DFT results

Crystal & Space group & System & Method & Result \\
\hline
tetragonal CsHgBrCl$_2$ & I4/mcm, #140 & - & r2SCAN+rVV10 & net magnetization 0.00 μ_B/atom \\
orthorhombic Ca$_2$BiO$_2$(AsO$_4$) & Cmcm, #63 & - & r2SCAN & calculated direct gap E$_g$^dir 3.79 eV \\
triclinic N$_2$S$_3$Cl$_2$ & P1, #1 & - & r2SCAN+D4 & heat of formation 0.18 eV atom⁻¹ \\
rhombohedral Y$_4$Mg$_2$Se$_3$S$_5$ & R3m, #160 & - & r2SCAN & ρ 3.67 g/cm³; E$_{hull}$ (compound itself excluded from the hull) 20 meV/atom \\
orthorhombic ordered Cs$_{0.5}$Rb$_{0.5}$Au & Amm2, #38 & - & PBE & net magnetization 0.00 μ_B/atom \\
tetragonal Fr$_2$GeTe$_5$ & I4/mcm, #140 & spin-unpolarized & r2SCAN+rVV10 & shear modulus G 7.4 GPa; Young's modulus (Y) 19.5 GPa \\
tetragonal Ba$_3$Nb$_4$O$_{13}$ & I4/mmm, #139 & - & HSE06 & calculated direct gap E$_g$^dir 2.08 eV \\
La3EuO4Se2 & P3m1 & - & PBEsol & Hubbard-I f-to-conduction-band excitation energy 8.0 eV \\
orthorhombic SrMn$_3$CuAs$_3$ & Pmm2, #25 & - & r2SCAN & heat of formation -0.62 eV atom⁻¹ \\
Rb2SrHfO4 & P2/c & - & r2SCAN & heat of formation -2.75 eV atom⁻¹ \\
hexagonal Li$_2$Fe$_3$Ni$_9$Si$_4$P$_3$ & P$\bar{6}$, #174 & double counting: fixed, kelvin: 600 & PBEsol+DMFT at 600 K with a fixed double counting & proportion of states on the magnetic ions at the poorer edge of the DMFT band gap, defined as 0 if the gap is absent or set by a broad band 0.0 % \\
rhombohedral Cs$_4$SrSn$_3$Se$_9$ & R3, #146 & - & r2SCAN+rVV10 & ρ 4.72 g/cm³; E$_{hull}$ (compound itself excluded from the hull) -14 meV/atom; cohesive energy 3.50 eV atom⁻¹ \\
orthorhombic Ba$_2$TiS$_4$ & Pnma, #62 & - & r2SCAN+rVV10 & ρ 3.92 g/cm³; E$_{hull}$ (compound itself excluded from the hull) -5 meV/atom; cohesive energy 5.24 eV atom⁻¹ \\
Ti3Se2S2Cl4 & P2 & - & HSEsol & calculated VBM–CBM gap 0.82 eV \\
Lu3Pt4Si4 & Immm & - & r2SCAN & heat of formation -1.15 eV atom⁻¹ \\
NaMn2O4 & P-1 & - & r2SCAN+U & net magnetization 0.00 μ_B/atom \\